Relaxed structures from a DFT study of an O vacancy near the interface of amorphous SiO2 on β-Ga2O3(010)

They can include metastable forms and reference structures, such as a clean host or a free molecule. Learned potentials proposed many of the starting structures, and made any amorphous part.

A periodic cell (Ga128O351Si80), relaxed in HSE06:
559
Lattice="9.5114 11.2917 0 -14.9839 11.2917 0 0 0 24.9266" pbc="T T T"
O 1.208 3.107 0.114
O -1.509 14.412 0.143
O -3.499 5.144 0.344
O -6.234 16.438 0.346
O -2.312 2.747 0.441
Ga -5.523 5.116 0.535
Ga -2.486 6.756 0.488
O -4.624 10.523 0.534
O 7.613 10.508 0.528
O -5.042 14.04 0.459
Ga -8.257 16.401 0.518
Ga -5.204 18.039 0.466
Ga 0.215 4.551 0.564
Ga -2.511 15.846 0.6
Ga -10.872 12.2 0.675
Ga 1.372 12.196 0.694
O 4.596 7.043 0.769
O -7.636 7.052 0.794
O -3.845 8.096 0.787
O -8.243 9.632 0.807
O 3.998 9.626 0.817
O -8.868 12.657 0.815
O 3.374 12.655 0.84
O -9.726 15.472 0.764
O 2.519 15.48 0.788
O -6.579 19.374 0.77
O 1.115 6.11 0.885
O -1.594 17.398 0.903
O 0.455 8.784 0.968
Ga -6.664 10.408 0.995
Ga 5.579 10.399 1.001
Ga -14.405 11.233 1.01
Ga -2.166 11.263 1.048
O -12.768 11.965 1.018
O -0.52 11.98 1.049
O -2.216 20.076 0.959
Ga 2.872 6.434 1.2
Ga 0.162 17.716 1.229
O -4.234 18.12 2.035
O -1.524 6.825 2.059
O -0.721 4.147 2.164
Ga 0.394 7.461 2.211
Ga -9.328 9.565 2.23
Ga 2.914 9.566 2.24
O -2.242 9.824 2.206
O -3.444 15.44 2.2
Ga -2.313 18.758 2.206
O -4.976 21.098 2.187
O 0.002 1.194 2.31
O -5.318 5.917 2.281
Ga -10.537 15.139 2.283
Ga 1.731 15.137 2.318
O -8.068 17.208 2.261
Ga -2.496 3.428 2.392
Ga -6.573 7.24 2.406
Ga 5.653 7.231 2.381
O -5.904 8.966 2.369
O 6.334 8.952 2.359
O -10.452 10.972 2.352
O 1.783 10.966 2.376
O -2.728 12.507 2.355
Ga -7.893 12.855 2.396
Ga 4.358 12.851 2.417
O -11.208 13.432 2.359
O 1.051 13.433 2.393
O -7.141 14.537 2.38
O 5.102 14.536 2.385
Ga -5.227 14.723 2.414
O 3.156 5.16 2.486
O -9.8 7.739 2.502
O 2.419 7.74 2.485
Ga -3.979 9.11 2.501
O -6.621 11.518 2.506
O 5.618 11.504 2.517
Ga -13.098 13.072 2.467
Ga -0.839 13.084 2.505
O 0.448 16.453 2.522
Ga -6.72 20.388 2.482
Ga 0.275 4.321 3.732
O -3.003 4.842 3.735
Ga -2.381 6.591 3.709
Ga -1.083 9.961 3.717
Ga -7.75 15.892 3.733
O -5.744 16.145 3.723
Ga -5.101 17.882 3.679
Ga -3.819 21.239 3.7
Ga -1.015 0.905 3.781
O -2.22 2.282 3.827
O 1.523 2.986 3.838
Ga -5.001 4.595 3.765
O 0.855 6.078 3.826
O 0.021 8.52 3.784
O -8.277 9.67 3.84
Ga -3.743 12.214 3.828
Ga -2.451 15.623 3.772
O -1.842 17.369 3.847
O -6.375 19.197 3.846
O -2.684 19.82 3.768
O -7.5 6.964 3.937
O 4.708 6.957 3.903
O -3.644 7.919 3.868
O 3.955 9.658 3.85
Ga -6.461 10.25 3.945
Ga 5.778 10.231 3.947
O -4.421 10.472 3.88
O 7.821 10.454 3.864
O -12.708 11.703 3.884
O -0.458 11.715 3.92
Ga -10.68 11.988 3.879
Ga 1.572 11.991 3.904
O -8.868 12.627 3.916
O 3.386 12.62 3.939
O -4.954 13.586 3.862
O -1.199 14.289 3.879
O -9.576 15.303 3.865
O 2.691 15.303 3.9
Ga 2.856 6.351 3.987
Ga 0.158 17.643 4.019
O -0.048 1.096 5.339
O -0.693 4.064 5.278
O -1.474 6.748 5.301
Ga 0.35 7.373 5.345
O -2.052 9.746 5.306
Ga -13.203 13.008 5.342
O -7.227 14.509 5.347
O -3.423 15.37 5.317
O -7.997 17.018 5.309
O -4.161 18.045 5.251
Ga -2.34 18.672 5.335
O -4.785 21.012 5.288
Ga -2.52 3.454 5.356
O 3.13 5.122 5.425
O -5.215 5.726 5.35
Ga -6.447 7.08 5.447
Ga 5.753 7.072 5.416
O 2.335 7.645 5.402
O -9.873 7.652 5.412
O 6.342 8.848 5.367
O -5.891 8.873 5.385
Ga -3.889 9.141 5.4
Ga -9.251 9.414 5.364
Ga 2.976 9.405 5.373
O -10.495 10.761 5.393
O 1.742 10.761 5.418
O -2.788 12.42 5.392
Ga -7.856 12.767 5.431
Ga -0.949 13.026 5.383
O -11.227 13.288 5.364
O 1.036 13.296 5.403
O 5.03 14.5 5.353
Ga -5.258 14.758 5.384
Ga -10.604 15.057 5.385
Ga 1.679 15.059 5.433
Ga -6.628 20.41 5.378
O -6.643 11.395 5.457
O 5.603 11.369 5.463
Ga 4.405 12.756 5.452
O 0.448 16.429 5.467
O -2.265 2.204 6.811
O 1.538 2.879 6.826
Ga 0.323 4.248 6.795
O -3.011 4.736 6.815
Ga -2.49 6.524 6.828
Ga -2.404 15.558 6.836
Ga -7.779 15.808 6.808
O -5.773 16.076 6.77
Ga -5.146 17.834 6.783
O -6.393 19.179 6.811
Ga -3.793 21.164 6.841
Ga -1.053 0.842 6.851
Ga -5.004 4.502 6.865
O 0.877 6.011 6.877
O 4.738 6.867 6.93
O -3.667 7.933 6.856
O 0.101 8.491 6.902
O -8.278 9.579 6.923
O 3.962 9.556 6.926
Ga -1.063 9.896 6.859
Ga 5.821 10.123 6.917
Ga -6.431 10.155 6.918
O -4.408 10.445 6.886
O 7.837 10.383 6.87
O -12.687 11.646 6.884
O -0.441 11.668 6.922
Ga -10.715 11.908 6.917
Ga 1.543 11.92 6.943
Ga -3.796 12.206 6.914
O -8.904 12.522 6.919
O 3.364 12.497 6.944
O -5.005 13.571 6.888
O -1.188 14.189 6.868
O -9.629 15.218 6.939
O -1.808 17.305 6.899
O -2.607 19.775 6.888
Ga 2.88 6.279 6.952
O -7.429 6.872 6.979
O 2.665 15.217 6.983
Ga 0.209 17.578 6.994
Ga -2.488 3.321 8.323
O -0.667 3.951 8.304
Ga -13.212 12.96 8.283
Ga -0.949 12.98 8.326
O -7.25 14.414 8.321
O 5.026 14.361 8.332
O -7.967 16.97 8.339
O -0.014 0.966 8.365
O 3.104 5.072 8.435
O -5.111 5.68 8.397
O -1.516 6.644 8.387
Ga 0.326 7.254 8.424
O -9.863 7.587 8.424
O 2.321 7.592 8.414
O -5.905 8.849 8.412
O 6.336 8.78 8.398
Ga -3.91 9.144 8.369
O -2.059 9.671 8.394
O 5.583 11.304 8.432
O -6.673 11.37 8.416
O -2.774 12.348 8.44
Ga -5.26 14.76 8.375
O -3.388 15.303 8.364
O -4.225 17.919 8.37
Ga -2.387 18.526 8.427
Ga -6.62 20.298 8.357
O -4.785 20.902 8.375
Ga -6.375 7.021 8.512
Ga 5.753 7.004 8.477
Ga 2.964 9.346 8.469
Ga -9.276 9.354 8.467
O -10.488 10.743 8.482
O 1.747 10.729 8.499
Ga 4.34 12.645 8.491
Ga -7.937 12.684 8.464
O -11.241 13.265 8.451
O 1.048 13.275 8.48
O 0.446 16.374 8.477
Ga -10.586 15.059 8.553
Ga 1.733 15.066 8.614
Ga -5.553 17.234 9.581
O -6.4 18.951 9.74
O -2.123 2.065 9.823
O 1.434 2.734 9.812
Ga 0.278 4.152 9.842
O -2.904 4.55 9.763
O -3.735 7.839 9.779
O 7.832 10.298 9.819
O -4.445 10.468 9.847
O -1.229 14.063 9.845
Ga -7.721 15.642 9.812
Ga -4.852 4.328 9.884
O 0.862 5.884 9.918
Ga 2.835 6.271 9.945
Ga -2.559 6.391 9.879
Ga 5.845 10.092 9.866
Ga -6.424 10.18 9.865
Ga 8.538 11.975 9.912
O -4.864 13.619 9.932
Ga -2.397 15.468 9.886
Ga -3.79 20.954 9.923
O -7.409 6.877 10.005
O 4.722 6.862 9.97
O -0.089 8.223 10.021
O -8.278 9.621 9.987
O 3.978 9.562 9.987
Ga -1.093 9.714 9.958
O -12.706 11.453 9.962
O -0.452 11.477 9.989
Ga -10.777 11.982 9.957
Ga 1.484 11.977 9.976
Ga -3.773 12.162 9.988
O -8.952 12.516 10
O 3.318 12.454 10.022
O -9.536 15.363 10.03
O -1.798 17.194 9.958
Ga 0.207 17.588 9.973
O -2.68 19.555 9.986
O 2.819 15.388 10.075
O 5.161 14.329 11.22
O -7.074 14.455 11.151
Ga -2.487 3.137 11.305
O 3.435 5.02 11.332
O -9.788 7.543 11.346
O 2.359 7.528 11.312
Ga -13.221 12.883 11.254
Ga -0.938 12.919 11.296
O 0.794 16.328 11.338
Ga -6.758 19.859 11.294
O -0.634 3.787 11.432
Ga -6.905 5.732 11.371
O -4.974 5.677 11.402
Ga -4.104 8.726 11.357
O -2.371 9.603 11.399
O -11.38 13.119 11.415
O 0.91 13.133 11.423
Ga -9.784 17.039 11.361
O -7.897 16.961 11.356
O -5.074 20.824 11.356
O -5.888 9.221 11.528
O 5.476 11.333 11.475
O -6.791 11.467 11.474
Ga -7.948 12.909 11.519
Ga -5.21 14.67 11.487
O -3.242 15.041 11.482
O 0.058 0.766 11.578
Ga 0.564 7.132 11.644
O 6.446 9.089 11.562
Ga -9.15 9.218 11.594
Ga 3.08 9.164 11.585
O -2.663 12.139 11.619
Ga 4.303 12.782 11.565
O -5.355 16.641 11.577
Ga -2.067 18.415 11.622
O -2.373 6.194 11.681
O -10.631 10.335 11.845
O 1.632 10.329 11.844
Ga -11.523 14.76 12.187
Ga 0.782 14.78 12.191
Si -6.65 17.219 12.428
O 1.652 3.112 12.547
Si -3.796 6.209 12.485
Si -2.258 10.786 12.504
Si -5.002 22 12.47
Si 5.626 10.102 12.577
Si -6.657 10.24 12.578
O -1.002 14.415 12.624
O -0.081 8.468 12.71
O -6.516 18.773 12.712
O -2.8 19.721 12.673
Si 0.317 4.096 12.777
O 0.611 5.643 12.755
Si -2.339 15.398 12.83
O -2.078 16.953 12.787
O -2.401 2.276 12.907
O -4.115 7.725 12.867
O -12.975 10.999 12.862
O -0.703 11.047 12.865
O 4.219 9.476 12.95
O -8.054 9.611 12.975
Si -11.726 9.876 12.973
Si 0.533 9.906 12.985
O 3.248 12.814 13.004
O -8.999 12.893 12.962
O -5.171 13.66 12.986
O -7.131 6.245 13.129
O 5.02 6.284 13.118
O -3.21 10.459 13.721
O -10.325 15.044 13.704
O 1.932 15.029 13.726
O -5.976 21.649 13.669
O -3.676 5.236 13.763
O 6.431 10.636 13.845
O -5.8 10.735 13.826
O -6.743 16.391 13.794
O -0.363 3.446 14.082
O -3.066 14.764 14.125
Si -9.25 13.79 14.227
Si 3.051 13.81 14.206
Si -1.686 2.529 14.311
Si -10.433 16.674 14.322
Si 1.858 16.668 14.335
Si -4.413 13.887 14.374
O -11.241 9.907 14.513
O 1.031 9.94 14.521
O 4.386 14.555 14.621
Si 7.802 10.846 14.658
Si -4.451 10.911 14.68
O 3.009 5.478 14.827
O 0.31 16.782 14.823
O -7.912 14.378 14.852
O -1.389 1.088 15.012
Si -3.905 4.241 15.006
O -4.147 12.441 15.073
Si -6.737 15.454 15.101
O -2.615 3.358 15.332
O -10.047 13.037 15.385
O 2.371 13.078 15.446
O -5.339 14.737 15.383
O -9.421 16.735 15.544
O -6.667 5.462 15.58
O 1.286 7.447 15.598
O -1.445 18.725 15.605
Si -11.024 9.05 15.859
Si 1.227 9.064 15.86
O -4.578 9.939 15.944
O 7.684 9.912 15.954
Si 2.326 6.284 16.073
Si -0.392 17.57 16.074
O -4.251 5.016 16.369
O -7.045 16.281 16.44
O -7.927 18.701 16.441
O -5.151 7.424 16.488
O -7.092 9.191 16.507
O -9.613 9.509 16.489
O 2.634 9.512 16.507
O 5.155 9.207 16.551
Si -5.564 5.891 16.677
O 3.585 7.068 16.737
Si -8.356 17.181 16.673
O -8.656 7.065 16.75
Si 6.72 8.934 16.8
Si -5.529 8.951 16.793
Si -10.381 13.256 16.941
O -12.136 9.42 16.974
O 0.105 9.425 16.966
O 0.389 12.767 17.049
Si 1.915 13.277 16.967
O 1.633 5.227 17.111
Si -8.447 8.624 17.15
O -11.89 12.717 17.082
O -1.087 16.512 17.114
Si 3.795 8.621 17.166
O -10.299 14.821 17.367
O 2.006 14.836 17.401
O -9.376 12.455 17.923
O 2.847 12.439 17.986
O -6.094 5.565 18.175
O -8.93 16.882 18.156
O 0.808 1.831 18.328
O -1.911 13.142 18.307
O -1.713 2.08 18.385
O 6.907 9.119 18.372
O -5.38 9.196 18.361
O -4.439 13.383 18.388
O -3.438 10.93 18.501
O 8.787 10.914 18.492
Si -12.659 12.632 18.492
Si -0.388 12.662 18.46
O 5.251 13.244 18.523
O -6.985 13.272 18.528
Si 1.091 5.426 18.649
Si -12.29 9.628 18.573
Si -0.048 9.641 18.564
O -0.519 5.345 18.731
Si -9.741 15.596 18.696
Si 2.569 15.6 18.73
Si -1.619 16.728 18.654
O -8.544 8.63 18.77
O 3.685 8.604 18.785
O -3.228 16.653 18.759
Si -0.512 1.165 18.934
O -0.451 11.144 18.945
Si -3.226 12.478 18.931
O 1.601 6.912 18.974
O -1.221 8.645 19.013
O -12.724 11.115 18.981
O -1.104 18.215 18.964
O -3.94 19.907 19.017
Si -8.459 13.015 19.14
Si -2.975 2.624 19.223
Si 3.792 12.998 19.178
Si -5.695 13.932 19.232
O -2.845 4.227 19.319
O -5.551 15.533 19.339
O -10.937 9.399 19.424
O 1.296 9.394 19.422
Si 7.821 9.944 19.376
Si -4.426 9.967 19.37
O -11.879 13.575 19.535
O 0.39 13.593 19.516
Si -9.876 8.197 19.595
Si 2.344 8.184 19.604
O -8.91 14.516 19.564
O 3.369 14.506 19.611
O -10.911 16.056 19.698
O 1.386 16.068 19.715
O 1.595 4.389 19.795
Si -1.687 5.224 19.844
O -1.101 15.701 19.802
Si -4.397 16.529 19.873
O -2.425 6.619 20.087
O -5.147 17.917 20.129
Si -2.166 8.188 20.219
O -3.598 8.885 20.199
Si -4.882 19.486 20.238
O -6.31 20.194 20.23
Si 2.981 3.712 20.295
Si 0.282 15.014 20.295
O -5.304 10.828 20.407
O 6.914 10.805 20.39
O -8.552 12.008 20.388
O 3.715 11.99 20.423
O -0.579 1.13 20.568
O -3.287 12.457 20.565
O -5.689 13.394 20.759
O 6.542 13.379 20.751
O -9.558 7.838 21.119
O 2.646 7.828 21.131
Si -4.772 12.142 21.214
Si 7.443 12.115 21.209
O -1.002 4.817 21.268
O -3.71 16.129 21.298
O -1.482 8.596 21.619
O -4.187 19.921 21.625
Si -9.229 11.683 21.829
O -10.746 12.22 21.832
O 1.502 12.209 21.844
Si 3.017 11.666 21.852
O -11.77 14.684 21.861
O 0.504 14.678 21.86
O -9.007 10.119 22.157
O 3.229 10.102 22.173
Si -9.369 8.593 22.527
Si 2.867 8.576 22.538
Si -1.143 4.205 22.739
O 7.334 11.87 22.75
O -0.264 2.855 22.835
O -4.867 11.899 22.755
Si -11.554 13.295 22.765
Si 0.706 13.294 22.775
Si -3.86 15.515 22.767
O -2.726 3.842 22.944
O -2.973 14.173 22.862
O -8.432 12.525 22.951
O 3.809 12.505 22.979
O -13.076 12.736 22.965
O -0.819 12.747 22.986
O -5.441 15.136 22.957
O 4.099 7.733 23.218
O -8.15 7.754 23.24
Si -1.884 8.723 23.16
Si -4.618 20.023 23.161
O -10.708 8.444 23.418
O -3.418 9.324 23.369
O -6.155 20.618 23.364
O 1.549 8.425 23.459
Si 0.759 2.108 23.843
O -1.918 7.283 23.833
O -4.656 18.571 23.804
O -0.835 9.709 23.881
Si -1.959 13.415 23.87
O -3.583 20.998 23.921
O -8.604 17.554 24.034
O -0.827 5.021 24.094
O -5.869 6.272 24.051
O -3.569 16.32 24.139
Si -6.939 7.441 24.229
Si 5.307 7.427 24.211
O -10.914 13.498 24.199
O 1.348 13.492 24.21
O -6.008 8.815 24.293
O 6.235 8.802 24.279
Si -3.243 3.745 24.444
Si -11.534 9.44 24.447
Si -7.963 12.881 24.41
Si 4.275 12.878 24.432
O -7.476 14.454 24.389
O 4.758 14.453 24.395
O -0.153 0.884 24.51
Si 0.7 9.433 24.46
O -10.702 10.782 24.46
O 1.539 10.77 24.49
O -2.879 12.198 24.539
Ga -4.776 12.273 24.484
Ga 7.462 12.262 24.474
Si -5.967 15.039 24.454
Si -4.437 9.125 24.576
Si -7.179 20.406 24.565
O -6.641 11.966 24.771
O 5.601 11.968 24.794
